{"formula": "hexagonal Hf3Se4", "sg": "P6_3/mmc, No. 194", "xc": "r2SCAN+rVV10", "density [g/cm³]": 9.48, "energy above competing phases [meV/atom]": 114, "cohesive energy [eV/atom]": 5.74, "states at Fermi level [per eV per atom]": 0.69}
{"formula": "Na2ScIn3Te6", "sg": "P-3m1", "xc": "r2SCAN+rVV10", "density [g/cm³]": 5.68, "energy above competing phases [meV/atom]": 20, "cohesive energy [eV/atom]": 3.29, "states at Fermi level [per eV per atom]": 0.15}
{"formula": "tetragonal HfTa2Sn", "sg": "P4_2/mmc, No. 131", "xc": "r2SCAN", "density [g/cm³]": 14.10, "energy above competing phases [meV/atom]": 150, "cohesive energy [eV/atom]": 6.47, "states at Fermi level [per eV per atom]": 1.28}
{"formula": "cubic ScRu2Sb", "sg": "Fm-3m, No. 225", "xc": "r2SCAN", "density [g/cm³]": 9.59, "energy above competing phases [meV/atom]": -97, "cohesive energy [eV/atom]": 5.45}